Formula & Symmetry & System & Theory & Result \\
\hline
CdPuCl$_{6}$ & C2/m, #12 & - & r2SCAN+rVV10 & hole eff. mass (in-plane) 2.0 m0; density of states effective mass of holes 4.1 m0; 300 K effective density of valence-band states N$_{V}$ 2e+20 cm^-3; separation of the two highest valence bands in the VBM spin channel 0.16 eV; energy separation between the spin-up and spin-down valence-band maxima 0.47 eV \\
CoRh$_{4}$Ga$_{3}$ & Pmmm, #47 & - & r2SCAN & ρ$_{calc}$ 10.6 g/cm^3 \\
NaInTeS & Cc, #9 & - & r2SCAN + SOC & spin-splitting energy ΔE (VB) 15 meV; valence-band spin-splitting strength α$_{v}$ 0.38 eV Å; conduction-band spin splitting 8 meV; spin-splitting coefficient α for conduction electrons 0.36 eV Å \\
C$_{12}$H$_{12}$N$_{2}$OS & P2$_{1}$, #4 & - & HSE06 & theoretical E$_{g}$^dir 4.03 eV; theoretical band gap in the presence of spin-orbit coupling 4.03 eV \\
caesium iodate & Pmn2$_{1}$, #31 & - & r2SCAN & elastic constant C$_{44}$ 15.8 GPa; elastic constant C$_{55}$ 11.4 GPa; elastic constant C$_{66}$ 18.5 GPa \\
MgGaBi & Pnma, #62 & - & r2SCAN+rVV10 & heat of formation -0.03 eV atom⁻¹ \\
ScZrPtCu & F-43m & - & r2SCAN & C$_{abs}$/V of a small sphere in water (400–700 nm) 24 μm²/μm³; C$_{abs}$/V of a small sphere in water (700–1350 nm) 6.4 μm²/μm³ \\
Pd2TeSe3 & C2/m & - & r2SCAN+rVV10 & principal component of the electric field gradient at the tellurium site 9.62 ×10²¹ V/m²; tellurium electric field gradient (EFG) asymmetry parameter 0.33 \\
GaMoO$_{4}$F & P4/nmm, #129 & - & r2SCAN & theoretical energy band gap 3.42 eV \\
C$_{4}$H$_{5}$N$_{3}$O$_{5}$ & Cmc2$_{1}$, #36 & - & r2SCAN+rVV10 & minimum hydrogen–oxygen bond distance d$_{min}$ 0.97 Å; minimum hydrogen–nitrogen bond distance d$_{min}$ 1.03 Å; minimum carbon–oxygen bond distance d$_{min}$ 1.22 Å; minimum carbon–nitrogen bond distance d$_{min}$ 1.30 Å \\
BiIr2O6 & P-31m & iridium-193 Mössbauer spectra & r2SCAN & Ir IS vs. Ir metal -0.66 mm/s \\
Rh$_{2}$InP & Pmmn, #59 & - & r2SCAN & density of states at the Fermi energy 0.28 per eV per atom \\